Task: estimate the r2SCAN+rVV10 result for vacancy-compensated Y-doped ZrO2 (monoclinic, P21/c) with 6.25% Y on cation sites and 1.56% vacancies on O sites (clamped to the polar phase's (001) plane at +2% biaxial strain, in its own lowest orientation, one quasi-random Zr30Y2O63 cell).
Answer: volume per cation site 35.64 Å³ and mean in-plane stress (positive if tensile) 0.1 GPa

Q: What does r2SCAN+rVV10 give for Ce-doped monoclinic ZrO2 (P21/c) with 6.25% of cation sites substituted (clamped to the polar phase's (111) plane at +3% biaxial strain, in its own lowest orientation, one quasi-random Zr30Ce2O64 cell)?
A: The volume per cation site is 34.87 Å³ and the mean in-plane stress (positive if tensile) is 1.1 GPa.

Q: What does r2SCAN+rVV10 give for polar orthorhombic (Pca21) Hf0.5Zr0.5O2 with Yb on 12.5% of the cation sites and compensating vacancies on 3.12% of the O sites (stress-free, one quasi-random Hf14Zr14Yb4O62 cell, uniform polarization reversal with oxygen crossing the cation planes, through Pbcm) (remark: 4f levels left out)?
A: The volume per cation site (at the transition state) is 33.55 Å³ and the calculated band gap (at the transition state) is 3.71 eV.

Task: estimate the r2SCAN+rVV10 result for polar orthorhombic (Pca21) Hf0.5Zr0.5O2 with Sc on 6.25% of the cation sites and compensating vacancies on 1.56% of the O sites ((111) film at +2% biaxial strain, one quasi-random Hf15Zr15Sc2O63 cell).
Answer: volume per cation site 34.25 Å³, mean polar displacement of the anions from their fluorite sites 0.249 Å and mean in-plane stress (positive if tensile) 6.3 GPa

Task: estimate the r2SCAN+rVV10 result for antipolar orthorhombic (Pbca) HfO2 with Ti on 6.25% of the cation sites (clamped to the polar phase's (111) plane at -1% biaxial strain, in its own lowest orientation, one quasi-random Hf30Ti2O64 cell).
Answer: volume per cation site 32.29 Å³ and mean in-plane stress (positive if tensile) -3.1 GPa

Q: What does r2SCAN+rVV10 give for polar orthorhombic (Pca21) Hf0.5Zr0.5O2 with Ge on 6.25% of the cation sites ((001) film at -2% biaxial strain, one quasi-random Hf15Zr15Ge2O64 cell, lowest unconstrained path found for polarization reversal in 32 formula units)?
A: The volume per cation site (at the transition state) is 32.60 Å³ and the calculated band gap (at the transition state) is 4.46 eV.

Q: What does r2SCAN+rVV10 give for charge-compensated La-doped tetragonal ZrO2 (P42/nmc) with La on 6.25% of cation sites and vacancies on 1.56% of O sites (clamped to the polar phase's (001) plane at -2% biaxial strain, in its own lowest orientation, one quasi-random Zr30La2O63 cell)?
A: The volume per cation site is 34.01 Å³ and the mean in-plane stress (positive if tensile) is -3.5 GPa.

Task: estimate the r2SCAN+rVV10 result for Zn-Si co-doped wurtzite AlN with 8.33% Zn and 8.33% Si on the cation sites ((0001) film at 0% biaxial strain, one quasi-random Al40Zn4Si4N48 cell, lowest unconstrained path found for polarization reversal in 48 formula units).
Answer: volume per cation site (at the transition state) 21.09 Å³, c/a ratio (at the transition state) 1.634 and calculated band gap (at the transition state) 3.57 eV

Task: estimate the r2SCAN+rVV10 result for polar orthorhombic (Pca21) ZrO2 with Sc on 6.25% of the cation sites and compensating vacancies on 1.56% of the O sites ((111) film at +1% biaxial strain, one quasi-random Zr30Sc2O63 cell, uniform polarization reversal with the polar and spacer layers swapping roles).
Answer: volume per cation site (at the transition state) 34.07 Å³ and calculated band gap (at the transition state) 4.23 eV

Q: What does r2SCAN+rVV10 give for Mg-doped wurtzite ZnO with Mg on 66.7% of cation sites ((0001) film at 0% biaxial strain, one quasi-random Mg32Zn16O48 cell, lowest unconstrained path found for polarization reversal in 48 formula units)?
A: The volume per cation site (at the transition state) is 23.69 Å³, the c/a ratio (at the transition state) is 1.583 and the calculated band gap (at the transition state) is 2.90 eV.

Q: What does r2SCAN+rVV10 give for polar orthorhombic (Pca21) ZrO2 with Ca on 3.12% of the cation sites and compensating vacancies on 1.56% of the O sites ((111) film at -2% biaxial strain, one quasi-random Zr31CaO63 cell, uniform polarization reversal with oxygen crossing the cation planes, through Pbcm)?
A: The volume per cation site (at the transition state) is 32.76 Å³ and the calculated band gap (at the transition state) is 3.67 eV.

Task: estimate the r2SCAN+rVV10 result for Y-doped wurtzite AlN with Y on 16.7% of cation sites ((0001) film at +2% biaxial strain, one quasi-random Al40Y8N48 cell).
Answer: volume per cation site 23.37 Å³, c/a ratio 1.518, mean internal parameter u 0.3944 and mean in-plane stress (positive if tensile) 6.8 GPa

Task: estimate the r2SCAN+rVV10 result for Sc-doped wurtzite AlN with Sc on 33.3% of cation sites (stress-free, one quasi-random Al32Sc16N48 cell, lowest unconstrained path found for polarization reversal in 48 formula units).
Answer: volume per cation site (at the transition state) 23.20 Å³, c/a ratio (at the transition state) 1.508 and calculated band gap (at the transition state) 3.21 eV

Q: What does r2SCAN+rVV10 give for Sc-doped wurtzite GaN with Sc on 50% of cation sites ((0001) film at 0% biaxial strain, one quasi-random Ga24Sc24N48 cell, uniform polarization reversal through the layered hexagonal structure)?
A: The volume per cation site (at the transition state) is 23.30 Å³, the c/a ratio (at the transition state) is 1.390 and the calculated band gap (at the transition state) is 1.77 eV.

Q: What does r2SCAN+rVV10 give for polar orthorhombic (Pca21) HfO2 with Ce on 9.38% of the cation sites (stress-free, one quasi-random Hf29Ce3O64 cell, uniform polarization reversal with the polar and spacer layers swapping roles) (remark: another path to the same state is lower)?
A: The volume per cation site (at the transition state) is 35.90 Å³ and the calculated band gap (at the transition state) is 2.44 eV.

Q: What does r2SCAN+rVV10 give for antipolar orthorhombic (Pbca) Hf0.5Zr0.5O2 with Ti on 6.25% of the cation sites (clamped to the polar phase's (001) plane at 0% biaxial strain, in its own lowest orientation, one quasi-random Hf15Zr15Ti2O64 cell)?
A: The volume per cation site is 32.85 Å³ and the mean in-plane stress (positive if tensile) is -0.4 GPa.